{"compound": "Pt_Ru in RuAl(100) (Al-terminated, site depth 4.3 Å)", "method": "rev-vdW-DF2", "remark": "this method missed its lab check on pure metals", "energy to replace one ruthenium atom with platinum using the elemental solids as reservoirs [eV]": -1.38}